hydroxylated (001) surface of monoclinic HfO2 with 7.6 bridging OH groups per nm², surface Hf atom (bonded to 6 O, and to N of the adsorbate; 1.1 Å below the adsorbate-free surface's top heavy atom) beside the adsorbed product of the step O-Hf(C5H5)(NMe2)2* + H2O → O-Hf(C5H5)(NMe2)(OH)* + HNMe2 (earlier: HfCp(NMe2)3 binds at O-H and loses NMe2 as HNMe2), θ = 0.95 nm⁻² / r²SCAN ΔSCF on r²SCAN+rVV10 geometries (remark: its lab check passed, but had no case like this; its calibration, in a metal, may not carry over; the product may have lower forms; less sure for a transition metal in a compound) / binding energy Eb of the hafnium 4f7/2 level with respect to the vacuum level of the surface without adsorbates (calibrated to one measured line) 21.53 eV